Computed values

Calculations on a pair of neutral Ge and Xe atoms in vacuum (best candidate found for the electronic ground state) with scalar-relativistic r²SCAN yield a HOMO energy at 1.3 Å of -3.59 eV, a HOMO energy at 1.4 Å of -3.65 eV, a HOMO energy at 1.5 Å of -3.69 eV, a HOMO energy at 1.6 Å of -3.74 eV, a HOMO energy at 1.8 Å of -3.82 eV and a HOMO energy at 2 Å of -3.90 eV. With DFT-r2SCAN, we obtain for Si on P's site in zinc-blende InP (space group F-43m) (in its lowest form at each charge) a principal value of the isotropic elastic dipole tensor, P, for q = -1 and E$_{F}$ = E$_{VBM}$ (positive = expansive) of 1.9 eV. Calculations on SiH2(NEt2)2 adsorbed on bare W(110) (coverage 0.67 per nm², reacted: split into SiC8H21N2 (on W) and H (on W), 1 C-H bond opened) with rev-vdW-DF2 (remark: the same calculation in r2SCAN+rVV10 missed its lab check; other products may be lower) yield a reaction energy for chemisorption from the gas, with reaction at the surface (negative = exothermic) of -3.74 eV. With binary-encounter-Bethe (BEB) theory on Hartree-Fock orbitals with an ωB97M-V threshold, we obtain for gaseous MgI(NH2) (name: amidoiodomagnesium) (remark: not checked against measurements) a peak total electron-impact ionisation cross-section of 10.9 Å² and an electron energy at the ionization cross section maximum of 57 eV. Calculations on Ga interstitial migration in MgO (path: the lowest for long-range travel, charge +1) with DFT-PBEsol (remark: a rival form or path lies close; not checked against measurements) yield an activation volume for migration (positive when the barrier increases with pressure) of 2.8 Å3, a strain derivative of the migration barrier for biaxial strain in the (001) plane (tensile positive), minimum over orientations of -210 meV/%, a strain derivative of the migration barrier for biaxial strain in the (001) plane (tensile positive), maximum over orientations of 48 meV/%, a lowest (signed) strain coefficient of the migration energy among orientations, under uniaxial tension along [110] of -151 meV/% and a (∂E$_{m}$/∂ε)_max over orientations, uniaxial stress along [110], tension positive of 23 meV/%. With transition-state theory on r²SCAN+rVV10, we obtain for MoO2Br2 adsorbed on a full inhibitor layer of acetic acid (bound by AcOH + OH* → C2H3O2* + H2O; 5.4 per nm²) on amorphous Al$_{2}$O$_{3}$ film surface with an areal OH density of 7.2/nm² (surface cell area 1.11 nm², p = 10 Pa) (remark: not checked against measurements; one patch of a glass that a learned potential made; the reference layer relaxed to a lower form; the slab has a lower form; with estimated vibrations) a log10 θ$_{eq}$ of the intact molecule at 400 °C, neglecting reactions of -6.4. Calculations on interstitial H$_{2}$ in amorphous In-Ga-O (In:Ga = 3:1) (vs. gas-phase H$_{2}$, Fermi level set to the CB edge) with DD-PBE0 (remark: a learned potential made the glass; not checked against measurements) yield a standard deviation of the formation energy across sites next to voids where H$_{2}$ remains intact (q = 0) of 0.07 eV. Calculations on N_O-H complex near the a-Al$_{2}$O$_{3}$/a-InGaZnO$_{4}$ interface (2.5 angstroms inside the InGaZnO$_{4}$ (amorphous) from interface 1) with DFT-HSE06 (remark: one site in one model; the passivant doesn't stay bonded at the defect; its depth differs with its charge) yield an integrated spin density in charge state +3 of 1 μB and a largest atomic Hirshfeld spin population, on N, charge state +3 of 0.64 μB. Calculations on gaseous Mo(PF3)2 (name: bis(trifluorophosphine)molybdenum) with ωB97X-D3(BJ) (remark: a ground state's spin is unsure) yield a Mo–P interatomic distance (central atom to ligand) of 2.206 Å and a θ_P-Mo-P of 82 deg. With HSE06+rVV10 on r²SCAN+rVV10 geometries, we obtain for single Ni adatom on a free-standing pristine 1T-HfSe$_{2}$ monolayer (remark: not checked against measurements; may not be converged) an E$_{b}$ for penetration through the sheet, from the landing site of 1.94 eV. With scalar-relativistic ωB97M-V, we obtain for a pair of neutral Cr and Zn atoms in vacuum (lowest state found, E(AB) − E(A) − E(B)) (remark: not checked against measurements) a V(r = 1.2 Å) of 37.95 eV, a V(r = 1.3 Å) of 25.56 eV, a V(r = 1.4 Å) of 17.21 eV, a V(r = 1.5 Å) of 11.61 eV, a V(r = 1.6 Å) of 7.844 eV and a V(r = 1.8 Å) of 3.473 eV. With r²SCAN+rVV10, we obtain for the etch step *NbF2 + *F → NbF3(g) (the Nb is an adatom, and takes F from the terrace) on Nb(110) with 7.3 F per nm² on its terrace (1.23 nm² cell) (remark: the open-shell product is less sure) a ZPE correction to ΔE$_{r}$ to the separated products of -0.04 eV. Calculations on the etch step (*N)2(*NH)Si(OH) + HF(g) → (*N)(*NH)SiF(OH) + *NH (HF breaking the Si-N back bond (to *N)) on β-phase Si$_{3}$N$_{4}$ (0001) surface functionalized with OH at 6.0 groups/nm² and NH at 6.0 groups/nm² (cell area 1.50 nm²) with HSE06-D3(BJ)//r²SCAN+rVV10 with a ωB97M-V cluster correction (remark: not checked against measurements; the surface is metastable, as it has a lower form) yield a pre-reaction adsorption energy (negative = favorable) of -0.46 eV and a ΔE$_{rxn}$ from isolated reactants to product of -0.02 eV. With DFT-r2SCAN, we obtain for a Zn atom (bonded to 5 O; to 4 O without the defect; 3.86 Å from the defect) at an O vacancy holding two H (charge +2; as one H on metal and a hydroxyl; the missing O was bonded to 1 In, 2 Ga and 1 Zn; nearest metals Ga at 1.7 Å, Ga at 2.2 Å, In at 2.4 Å, Zn at 2.5 Å and Zn at 3.6 Å) in amorphous oxide with a metal composition of In:Ga:Zn = 1:2:1 (remark: such values missed their lab check; a learned potential made the glass) a QCC C_Q for Zn-67 of -25.0 MHz and a quadrupolar asymmetry parameter η$_{Q}$ of 0.41. Calculations on a single Cu adatom on bare rutile TiO2(110) with transition-state theory on rev-vdW-DF2 with r²SCAN+rVV10's prefactor (remark: the same calculation in r2SCAN+rVV10 missed its lab check on barriers; depends on the slab's thickness) yield a k$_{hop}$ per path along the easiest direction (T = 25 °C) of 2200 s⁻¹, a k$_{hop}$ per path along the easiest direction (T = 100 °C) of 150000 s⁻¹, a k$_{hop}$ per path along the easiest direction (T = 250 °C) of 1.8e+07 s⁻¹ and a k$_{hop}$ per path along the easiest direction (T = 400 °C) of 2.6e+08 s⁻¹. With optB88-vdW//rev-vdW-DF2, we obtain for the reaction Ru(Me-amd)* → Ru* + Me-amd* on Ru(10-15) (Me-amd: N,N'-dimethylacetamidinate) (remark: this method puts whole depositions too far uphill) a reaction energy at infinite separation of the adsorbed species of -0.17 eV.